Simulation summary

1. K2BaCdBiSb [Pmc21, #26]: r2SCAN+rVV10 mean Bader charge (K) 0.72 e, mean Bader charge (Ba) 1.27 e, mean Bader charge (Cd) 0.10 e, mean Bader charge (Bi) -1.35 e, mean Bader charge (Sb) -1.47 e